When Si$_{2}$Cl$_{6}$ on the Si-terminated CoSi$_{2}$(111) surface bearing 0.7 1,4-diisopropyl-1,4-diazabutadiene ligands per nm² (1.49 nm² cell, iPr-dad: 1,4-diisopropyl-1,4-diazabutadiene) is calculated with RPBE//rev-vdW-DF2 (remark: the same calculation in rev-vdW-DF2 missed its lab check on clean surfaces), the adsorbate binding energy (negative = attractive) is 0.30 eV. We ran HSE06-D3//r2SCAN+rVV10 on RuCp2 adsorbed on β-Si3N4(10-10) with 4.5 NH2 and 4.5 NH per nm² (intact molecule, surface coverage 0.76 nm^-2) (remark: not checked against measurements) and found that its electronic adsorption energy ΔE$_{ads}$, exothermic negative is -0.97 eV. When the RhF$_{6}$/RhAl(110) adsorption system (Al/Rh-terminated, 5.9 CH$_{3}$/nm² preadsorbed) (cell cross-section 1.01 nm^2) is calculated with rev-vdW-DF2 (remark: this method missed its lab check on clean surfaces; a pose with a barely broken bond is lower; an adsorbed state may be short-lived; it may split as it lands), the adsorbate binding energy (negative = attractive) is -6.81 eV. We ran RPBE//rev-vdW-DF2 on adsorbed SiH$_{3}$CH$_{3}$ on the Si-terminated tetragonal-phase MoSi$_{2}$(112) slab with a preadsorbed C$_{6}$H$_{6}$ coverage of 1.8 nm⁻² (cell cross-section 1.65 nm^2) (remark: the same calculation in rev-vdW-DF2 missed its lab check on clean surfaces) and found that its adsorbate binding energy (negative = attractive) is 0.15 eV. When cyclo[C(CHCH3)CHCHCHCH] adsorbed on Ru/Si-terminated CsCl-type RuSi(110) precovered with 12.3 Si per nm² (cell cross-section 0.97 nm^2) is calculated with optB88-vdW//rev-vdW-DF2 (remark: the same calculation in rev-vdW-DF2 missed its lab check on clean surfaces), the adsorbate binding energy (negative = attractive) is -1.60 eV. We ran r2SCAN+rVV10//rev-vdW-DF2 on CH$_{2}$NH adsorbate on NiAl(100), Al-terminated (remark: the same calculation in rev-vdW-DF2 missed its lab check) and found that its adsorbate binding energy (negative = attractive) is -3.07 eV and its E$_{form}$ (ref. CH$_{4}$(g), NH$_{3}$(g), H$_{2}$(g)) is -0.39 eV. We ran RPBE//rev-vdW-DF2 on CH$_{3}$ adsorbed on Mo(321) with a precoverage of 1.2 C$_{6}$H$_{6}$ nm⁻² (cell cross-section 1.67 nm^2) (remark: the same calculation in rev-vdW-DF2 missed its lab check on clean surfaces) and found that its adsorbate binding energy (negative = attractive) is -2.27 eV. When CH$_{3}$OH adsorbed on Ru(0001) with a precoverage of 2.9 PF$_{3}$ nm⁻² (cell cross-section 1.02 nm^2) is calculated with rev-vdW-DF2 (remark: this method missed its lab check on clean surfaces), the adsorbate binding energy (negative = attractive) is -0.93 eV and the ΔE$_{ads}$ relative to the clean surface (positive = weaker adsorption) is -0.17 eV. When Ir(acac)(CO)2 adsorbed on Ir(100) (acac: acetylacetonate) is calculated with rev-vdW-DF2 (remark: this method missed its lab check), the adsorbate binding energy (negative = attractive) is -3.47 eV and the reaction energy to form it from solid iridium and gaseous CH$_{4}$, H$_{2}$O and H$_{2}$ is 6.27 eV. We ran rev-vdW-DF2 on Rh(C5H7O2)(CO)$_{2}$ adsorbed on rhodium (100) (acac: acetylacetonate) (remark: this method missed its lab check) and found that its adsorbate binding energy (negative = attractive) is -4.09 eV and its reaction energy to form it from solid rhodium and gaseous CH$_{4}$, H$_{2}$O and H$_{2}$ is 5.64 eV. When CO adsorbed on fluorinated monoclinic ZrO2(001), with 7.5 bridging F per nm² (coverage 0.93 per nm², intact) is calculated with rev-vdW-DF2//r2SCAN+rVV10 (remark: not checked against measurements), the electronic adsorption energy ΔE$_{ads}$, exothermic negative is -0.49 eV. When Al(CH3)3 adsorbed on Al/Ir-terminated IrAl(110) precovered with 7.8 Cl per nm² (1.02 nm² cell) is calculated with r2SCAN+rVV10//rev-vdW-DF2 (remark: the same calculation in rev-vdW-DF2 missed its lab check on clean surfaces; the layer rearranges into a higher form than its reference, and a lower one may exist; it may split as it lands), the adsorbate binding energy (negative = attractive) is -1.13 eV. When HBr on hydroxylated SrO-terminated tetragonal SrTiO$_{3}$(001) with 3.3 μ2-OH (Sr–OH–Sr) and 3.3 lattice OH per nm² (intact molecule, surface coverage 0.83 nm^-2) is calculated with ωB97M-V//r2SCAN+rVV10 (remark: not checked against measurements; the real surface's reconstruction is left out; the surface is metastable, as it has a lower form; at best metastable, as a reacted form is lower in r2SCAN+rVV10), the electronic adsorption energy ΔE$_{ads}$, exothermic negative is -0.38 eV. When MgCp2 adsorbed on bare monoclinic HfO2(001) (coverage 0.95 per nm², intact) is calculated with HSE06-D3//r2SCAN+rVV10 (remark: not checked against measurements; partly dissociated, with a bond stretched by over 18%; the surface is metastable, as it has a lower form; a bond of the surface opens), the electronic adsorption energy ΔE$_{ads}$, exothermic negative is -3.21 eV. We ran r2SCAN+rVV10 on Zr(NEtMe)4 adsorbed on Ge(100)-(2×1), with one OH and one H on each dimer, and every OH on the same side of the row (intact molecule, surface coverage 0.39 nm^-2) (remark: not checked against measurements; at best metastable, as a reacted form is lower in r2SCAN+rVV10) and found that its electronic adsorption energy ΔE$_{ads}$, exothermic negative is -1.31 eV. When the NH$_{3}$/CoAl(110) adsorption system (Al/Co-terminated, 6.6 Al(CH$_{3}$)/nm² preadsorbed) (cell cross-section 0.91 nm^2) is calculated with optB88-vdW//rev-vdW-DF2 (remark: the same calculation in rev-vdW-DF2 missed its lab check on clean surfaces), the adsorbate binding energy (negative = attractive) is -0.41 eV and the ΔE$_{ads}$ relative to the clean surface (positive = weaker adsorption) is 0.51 eV.